r2SCAN+SOC run on bismuth zinc oxide (BiZnO3) (space group No. 146), negative charge carriers (e⁻) (remark: The undoped crystal's own electrons and holes change the coefficient by 10 μV/K or more up to 10¹⁸ per cm³ at 600 K and up to 10¹⁹ at 900 K, and the second set's often at heavier doping and lower temperature too. Those values hang on the gap, and on giving electrons and holes the same relaxation time. r2SCAN usually makes a gap too narrow. HSE06 gives these bands a gap of 1.46 eV) finished: 600 K Seebeck coefficient when doped to 1e+18 carriers per cubic centimeter = -600 μV/K, 600 K Seebeck coefficient when doped to 1e+19 carriers per cubic centimeter = -418 μV/K, 600 K Seebeck coefficient when doped to 1e+20 carriers per cubic centimeter = -228 μV/K, 600 K Seebeck coefficient when doped to 1e+21 carriers per cubic centimeter = -79 μV/K
r2SCAN+SOC run on silver metaborate (space group No. 9), negative charge carriers (e⁻) finished: 600 K Seebeck coefficient when doped to 1e+18 carriers per cubic centimeter = -568 μV/K, 600 K Seebeck coefficient when doped to 1e+19 carriers per cubic centimeter = -371 μV/K, 600 K Seebeck coefficient when doped to 1e+20 carriers per cubic centimeter = -183 μV/K, 600 K Seebeck coefficient when doped to 1e+21 carriers per cubic centimeter = -53 μV/K
r2SCAN+SOC run on discandium trisulfide (space group No. 70), hole transport finished: 600 K Seebeck coefficient when doped to 1e+18 carriers per cubic centimeter = 622 μV/K, 600 K Seebeck coefficient when doped to 1e+19 carriers per cubic centimeter = 425 μV/K, 600 K Seebeck coefficient when doped to 1e+20 carriers per cubic centimeter = 238 μV/K, 600 K Seebeck coefficient when doped to 1e+21 carriers per cubic centimeter = 87 μV/K
r2SCAN+SOC run on lithium tantalum niobium oxide (Li2TaNbO6) (space group No. 146), hole transport finished: 600 K Seebeck coefficient when doped to 1e+18 carriers per cubic centimeter = 846 μV/K, 600 K Seebeck coefficient when doped to 1e+19 carriers per cubic centimeter = 648 μV/K, 600 K Seebeck coefficient when doped to 1e+20 carriers per cubic centimeter = 451 μV/K, 600 K Seebeck coefficient when doped to 1e+21 carriers per cubic centimeter = 261 μV/K
r2SCAN+SOC run on caesium aluminium molybdate (space group No. 164), hole transport finished: 600 K Seebeck coefficient when doped to 1e+18 carriers per cubic centimeter = 765 μV/K, 600 K Seebeck coefficient when doped to 1e+19 carriers per cubic centimeter = 567 μV/K, 600 K Seebeck coefficient when doped to 1e+20 carriers per cubic centimeter = 371 μV/K, 600 K Seebeck coefficient when doped to 1e+21 carriers per cubic centimeter = 190 μV/K
r2SCAN+SOC run on tin sulfide (Sn3S4) (space group No. 166), negative charge carriers (e⁻) (remark: The undoped crystal's own electrons and holes change the coefficient by 10 μV/K or more up to 10²¹ per cm³ at 300 K, up to 10²¹ at 600 K and up to 10²¹ at 900 K, and the second set's often at heavier doping and lower temperature too. Those values, of which some even have their sign reversed, hang on the overlap, and on giving electrons and holes the same relaxation time. r2SCAN can close a real gap. HSE06 gives these bands no gap) finished: 600 K Seebeck coefficient when doped to 1e+18 carriers per cubic centimeter = 10 μV/K, 600 K Seebeck coefficient when doped to 1e+19 carriers per cubic centimeter = 10 μV/K, 600 K Seebeck coefficient when doped to 1e+20 carriers per cubic centimeter = 9 μV/K, 600 K Seebeck coefficient when doped to 1e+21 carriers per cubic centimeter = -6 μV/K
r2SCAN+SOC run on barium gallium hydride (BaGaH5) (space group No. 4), hole transport finished: 600 K Seebeck coefficient when doped to 1e+18 carriers per cubic centimeter = 599 μV/K, 600 K Seebeck coefficient when doped to 1e+19 carriers per cubic centimeter = 402 μV/K, 600 K Seebeck coefficient when doped to 1e+20 carriers per cubic centimeter = 215 μV/K, 600 K Seebeck coefficient when doped to 1e+21 carriers per cubic centimeter = 86 μV/K
r2SCAN+SOC run on Sc2TeS2 (space group No. 71), hole transport (remark: The undoped crystal's own electrons and holes change the coefficient by 10 μV/K or more up to 10¹⁸ per cm³ at 900 K, and the second set's often at heavier doping and lower temperature too. Those values hang on the gap, and on giving electrons and holes the same relaxation time. r2SCAN usually makes a gap too narrow. HSE06 gives these bands a gap of 1.43 eV) finished: 600 K Seebeck coefficient when doped to 1e+18 carriers per cubic centimeter = 480 μV/K, 600 K Seebeck coefficient when doped to 1e+19 carriers per cubic centimeter = 287 μV/K, 600 K Seebeck coefficient when doped to 1e+20 carriers per cubic centimeter = 134 μV/K, 600 K Seebeck coefficient when doped to 1e+21 carriers per cubic centimeter = 76 μV/K
HSE06+SOC run on magnesium mercury cadmium selenide (Mg2HgCdSe4) (space group No. 121), hole transport finished: 600 K Seebeck coefficient when doped to 1e+18 carriers per cubic centimeter = 637 μV/K, 600 K Seebeck coefficient when doped to 1e+19 carriers per cubic centimeter = 441 μV/K, 600 K Seebeck coefficient when doped to 1e+20 carriers per cubic centimeter = 254 μV/K, 600 K Seebeck coefficient when doped to 1e+21 carriers per cubic centimeter = 108 μV/K
HSE06+SOC run on potassium magnesium antimonide (KMgSb) (space group No. 129), negative charge carriers (e⁻) finished: 600 K Seebeck coefficient when doped to 1e+18 carriers per cubic centimeter = -480 μV/K, 600 K Seebeck coefficient when doped to 1e+19 carriers per cubic centimeter = -287 μV/K, 600 K Seebeck coefficient when doped to 1e+20 carriers per cubic centimeter = -134 μV/K, 600 K Seebeck coefficient when doped to 1e+21 carriers per cubic centimeter = -84 μV/K
r2SCAN+SOC run on lanthanum carbonate fluoride (space group No. 189), negative charge carriers (e⁻) (remark: The electrons are so heavy that they may hop rather than move in bands, which the calculation assumes) finished: 600 K Seebeck coefficient when doped to 1e+18 carriers per cubic centimeter = -863 μV/K, 600 K Seebeck coefficient when doped to 1e+19 carriers per cubic centimeter = -665 μV/K, 600 K Seebeck coefficient when doped to 1e+20 carriers per cubic centimeter = -467 μV/K, 600 K Seebeck coefficient when doped to 1e+21 carriers per cubic centimeter = -269 μV/K
r2SCAN+SOC run on Ge3Te2Se (space group No. 12), hole transport (remark: The undoped crystal's own electrons and holes change the coefficient by 10 μV/K or more up to 10¹⁸ per cm³ at 300 K, up to 10¹⁹ at 600 K and up to 10²⁰ at 900 K, and the second set's often at heavier doping and lower temperature too. Those values hang on the gap, and on giving electrons and holes the same relaxation time. r2SCAN usually makes a gap too narrow. HSE06 gives these bands a gap of 0.31 eV) finished: 600 K Seebeck coefficient when doped to 1e+18 carriers per cubic centimeter = 91 μV/K, 600 K Seebeck coefficient when doped to 1e+19 carriers per cubic centimeter = 165 μV/K, 600 K Seebeck coefficient when doped to 1e+20 carriers per cubic centimeter = 156 μV/K, 600 K Seebeck coefficient when doped to 1e+21 carriers per cubic centimeter = 65 μV/K